DFT results

formula & space group & system & theory & remark & formation energy E_f [eV] \\
\hline
GaAlNP & Pmm2 & neutral Al vacancy, 32-atom cell, from the pure elements & r²SCAN & - & 4.17 \\
Ga2In4P3As3 & Cm, no. 8 & neutral Ga on the In site (GaIn) (site 3 of 4), supercell size: 36 atoms, reference: pure elements & r²SCAN & - & -0.21 \\
HfSi4C5 & I-4, no. 82 & neutral Si on the C site (SiC) (next to 1 Hf and 3 Si), supercell size: 40 atoms, reference: pure elements & revTPSS & doubtful: it includes the strain energy of another functional's geometry & 3.00 \\
Zn2SSe & R3m & neutral Se vacancy, 28-atom cell, from the pure elements & RPBE & doubtful: it includes the strain energy of another functional's geometry & 2.11 \\
CoGa2O4 & Fd-3m & neutral Li interstitial, 28-atom cell, from the pure elements & PBE & - & 0.12 \\
Al7Cu & Pmmm, no. 47 & neutral Al monovacancy (VAl) (site 1 of 4), supercell size: 32 atoms, chemical potential limit: Al-rich & PET-MAD-S 1.6 (machine-learned potential) & - & 0.68 \\
MgSc & R-3m & neutral Mg interstitial, 32-atom cell, Sc-rich & PET-OMat-S (machine-learned potential) & - & 1.84 \\
PtCuAl4 & I422 & neutral Al-on-Pt antisite, 24-atom cell, from the pure elements & PBE & - & 2.34 \\
Al2Ga3As4Sb & Cm, no. 8 & neutral Sb on the Ga site (SbGa) (site 1 of 3), supercell size: 30 atoms, reference: pure elements & PBEsol & - & 2.21 \\
Ba3CaRu2O9 & P63/mmc & neutral Ba vacancy (site 1 of 2), 30-atom cell, from the pure elements & AM05 & doubtful: it includes the strain energy of another functional's geometry & 7.14 \\
InScN2 & P4/mmm, no. 123 & neutral Sc monovacancy (VSc), supercell size: 32 atoms, reference: pure elements & r²SCAN & doubtful & 9.48 \\
gallium phosphide & R-3m, no. 166 & neutral interstitial H atom (H_i), supercell size: 28 atoms, chemical potential limit: Ga-rich & r²SCAN+D3(BJ) & doubtful: it includes the strain energy of another functional's geometry & 1.68 \\
Heusler LiPd2Ge & Fm-3m & neutral Pd vacancy, 32-atom cell, from the pure elements & r²SCAN & doubtful & 0.64 \\
GaScIn2O6 & R3, no. 146 & neutral Sc monovacancy (VSc), supercell size: 40 atoms, reference: pure elements & r²SCAN & doubtful: it includes the strain energy of another functional's geometry & 13.98 \\
SnPtS2Te2 & Cm & neutral Sn-on-Te antisite (site 1 of 3), 24-atom cell, from the pure elements & PET-OMat-S+D3(BJ) (machine-learned potential) & - & 0.16 \\
Al3Ga2As5 & P1, no. 1 & neutral Al on the Ga site (AlGa) (site 1 of 2), supercell size: 30 atoms, reference: pure elements & r²SCAN & doubtful: it includes the strain energy of another functional's geometry & -0.36 \\
A15 trichromium silicide & - & neutral Si monovacancy (VSi), supercell size: 32 atoms, chemical potential limit: Si-rich & PBE & - & 3.88 \\
copper & Fm-3m, no. 225 & neutral Cu self-interstitial (Cu_i), supercell size: 27 atoms, reference: pure elements & PBEsol & doubtful & 4.89 \\
NbLi2SbO6 & R3, no. 146 & neutral Li self-interstitial (Li_i), supercell size: 40 atoms, reference: pure elements & MACE-MPA-0+D3(BJ) (machine-learned potential) & - & -1.84 \\
SnGe2SSe2 & P3m1, no. 156 & neutral Se on the S site (SeS), supercell size: 24 atoms, reference: pure elements & MACE-MPA-0 (machine-learned potential) & - & -0.05 \\
Cd2SbPS6 & - & neutral Sb-on-Cd antisite in a sheet, 30-atom cell, from the pure elements & r²SCAN+D3(BJ) & doubtful: it includes the strain energy of another functional's geometry & 2.19 \\
Mo2W3Si10 & C2/m, no. 12 & neutral Mo monovacancy (VMo), supercell size: 30 atoms, reference: pure elements & PBEsol & - & 3.75 \\
BiSb3Te6 & - & neutral Te monovacancy (VTe) (site 6 of 6) in a sheet, supercell size: 20 atoms, reference: pure elements & PET-OMat-S (machine-learned potential) & - & 1.34 \\
TaNbAl6 & P4/mmm & neutral Nb-on-Ta antisite, 32-atom cell, from the pure elements & optB88-vdW & doubtful: it includes the strain energy of another functional's geometry & -0.43 \\